DFT results

## Pt<sub>4</sub>Si<sub>3</sub>Ge (Pm, #6)
AM05 results
remark: doubtful: it includes the strain energy of another functional's geometry
alloy formation enthalpy from the Pnma parent compounds PtSi and PtGe: 5.128 meV per atom